DFT results

Task: estimate the DFT-r2SCAN result for InRuO4 (P21/c).
Answer: bulk modulus 200 GPa